{"compound": "a-InGaZnO₄ (cooling rate 3 K/ps)", "system": "In atom (bonded to 6 O; 3.16 Å from the defect) at interstitial H (charge +1; as a hydroxyl; nearest metals Zn at 2.3 Å, Ga at 2.4 Å, Zn at 2.4 Å, In at 2.6 Å and Zn at 2.7 Å)", "method": "r²SCAN", "remark": "not checked against measurements; a learned potential made the glass; without the cell's charged background, about 0.2 eV higher per unit of positive charge; with the core hole its sign may differ", "initial-state In 1s core-level shift (CLS) from the mean In binding energy in the defect-free film [eV]": -0.28, "defect-induced initial-state shift in the In 1s binding energy of the same atom [eV]": 0.18}